Simulation summary

Crystal  Symmetry  System  Theory  Remark  Result
monoclinic MoTeO6  C2/c  -  r²SCAN+U  -  net magnetization 0.00 μB per atom
ZnGa23Nb5PO48  P1  -  r2SCAN  the magnetic order is undecided  net magnetization 0.01 μB per atom
SrSbO3  P21/c  (010) surface  r2SCAN  -  surface energy 0.49 J m-2
cubic TlRh2O4 (100) surface  Fd-3m  -  r2SCAN  -  E_vac − EF 4.16 eV